Computed values

ωB97M-V//r2SCAN+rVV10 run on bare amorphous HfO2, ligand transfer O* + COF2 → O-COF* + F*, which hands F to a top Hf atom (originally bonded to 5 O), 1.19 nm² cell (remark: not checked against measurements; one patch of a glass that a learned potential made) finished: activation barrier (from the adsorbed state) = 0.04 eV, transition-state energy (relative to the separated reactants) = -2.20 eV, reverse barrier = 1.11 eV
transition-state theory on r2SCAN+rVV10 run on α-cristobalite SiO2(101) with 4.9 Q3 silanols (single Si-OH) per nm², reaction O-SiH3* + H2O → O-SiH2(OH)* + H2 (co-reactant's ligand exchange; following O-H* + SiH3(NiPr2) → O-SiH3* + HNiPr2; the grafted Si is bonded to one O of the surface), lateral cell area of 1.63 nm² (remark: this method missed its lab check on barriers) finished: log10 of the rate of crossing the barrier in s⁻¹ (from the gas at 1 Torr, per free site, 100 °C) = -6.0, log10 of the rate of crossing the barrier in s⁻¹ (from the gas at 1 Torr, per free site, 200 °C) = -4.8, log10 of the rate of crossing the barrier in s⁻¹ (from the gas at 1 Torr, per free site, 300 °C) = -4.0, log10 of the rate of crossing the barrier in s⁻¹ (from the gas at 1 Torr, per free site, 400 °C) = -3.5, log10 of the rate constant of crossing the barrier in s⁻¹ (from the adsorbed state, 100 °C) = -3.6, log10 of the rate constant of crossing the barrier in s⁻¹ (from the adsorbed state, 200 °C) = -0.7
r2SCAN-D4//ωB97X-D3(BJ) run on gas-phase dissociative electron attachment e⁻ + BMe2(NHtBu) → BMe(NHtBu) + CH3⁻ (remark: not checked against measurements) finished: thermochemical threshold energy at 0 K = 4.04 eV
DFT-PBEsol run on diffusion of the Co vacancy along the coincidence interface of B20 CoSi(001) with Ta-terminated WC-type TaN(0001), matched at 8:21 surface cells, rotated by 0°, TaN strained by -0.5% and -1.5% (remark: the same calculation in r2SCAN missed its lab check; an idealized interface; not relaxed in its magnetic state; the saddle's electronic state is unsure; the interface was relaxed in a higher electronic state) finished: migration barrier in the easiest direction minus the bulk's = -0.28 eV, migration barrier in the easiest direction minus the bulk's, plus the segregation energy = -0.73 eV
RPBE on r2SCAN+rVV10 geometries run on one nickel atom on an unsupported 1H-MoS2 monolayer with two neighbouring columns of sulfur removed (remark: the same calculation in r2SCAN+rVV10 missed its lab check) finished: binding energy (at its deepest site, against the free atom, positive if bound) = 3.52 eV, energy relative to the free atom (at the transition state for passing through) = -1.74 eV, energy relative to an adatom on the pristine sheet (at its deepest site) = -0.87 eV, energy relative to an adatom on the pristine sheet (at the transition state for passing through) = 0.91 eV
DFT-PBEsol run on (Zn, Ta)-codoped w-GaN with Zn on 33.3% and Ta on 16.7% of cation sites, zero stress, one Ga24Zn16Ta8N48 special quasirandom structure (SQS) (remark: not checked against measurements) finished: longitudinal sound speed along c at open circuit = 6.03 km/s
PBEsol on HSE06 geometries run on diamond cubic Si, Y interstitial defect, charge +2, spin 1/2, about C3v symmetry, nucleus: Y with 10 Si at 2.55 to 2.87 Å, part of the defect and with the most spin finished: net spin on the atom (in its Voronoi cell) = 0.128 electrons
ωB97X-D3(BJ) run on intermediate local minimum on the PES of the gas-phase insertion AlH(CH3)2 + SiF2 → Al(SiHF2)(CH3)2, spin singlet, new bonds made and old ones not yet broken, off-path finished: entropy at 298 K and 1 bar relative to the separated reactants = -166.3 J/(mol K), Al-F distance (additional bond between the two reactants) = 1.85 Å, Al-F Mayer bond order (additional bond between the two reactants) = 0.53, total Hirshfeld charge on the first reactant's atoms = 0.08 e
r2SCAN+rVV10 run on amorphous silicon oxycarbide with 9% C and no H (modelled as Si42C10O64), reaction Si-O + H2 → Si-H + H-O of one molecule with one Si-O bond, at one 1.63 Å bond picked as typical, with the attacked Si bonded to 4 O, and the leaving O to 2 Si at an angle of 134° to the bond, at the transition state (remark: the glass is a bond-switching model) finished: imaginary wavenumber with the rest of the glass held still = 1020 cm-1, distance from the attacked Si to the leaving O = 1.80 Å, distance from the attacked Si to the molecule's attacking H = 1.70 Å, distance from the molecule's attacking H to the transferred H = 1.21 Å, distance from the leaving O to the transferred H = 1.09 Å
DFT (r2SCAN) run on 2H-Se2W, pair made of substitutional O on the Se site and a missing W atom, 2H stacking, cell parameters taken from experiment, defect charge -2 (remark: the ground state's spin is unsure) finished: Bader charge of W (mean over 2 atoms 3.5 Å from the defect's centre) = 1.15 e, Bader charge of Se (one atom 4.1 Å from the defect's centre) = -0.56 e, Bader charge of Se (one atom 4.2 Å from the defect's centre) = -0.56 e, Bader charge of W (mean over 2 atoms 4.3 Å from the defect's centre) = 1.12 e
DFT (r2SCAN) run on Au atom inserted into amorphous Ta75Si25, relaxation started from the biggest holes in the network, averaged over sites (remark: a learned potential made the glass) finished: Bader charge of Au (at the easiest hop's saddle) = -1.47 e, Bader volume of Au (at the easiest hop's saddle) = 21.5 Å³, magnetic moment of Au (at the easiest hop's saddle) = 0.0 μB, distance from Au to its nearest atom (at the easiest hop's saddle) = 2.47 Å
ωB97M-V//PBE0-D3(BJ) run on gas-phase reaction Rh(acac)(cod) → Rh(acac) + cod, acac: acetylacetonate, cod: 1,5-cyclooctadiene (remark: not checked against measurements; unsure, as CCSD(T) disagrees; spin-contaminated; a ground state's spin is unsure) finished: reaction enthalpy at 298 K = 349.4 kJ/mol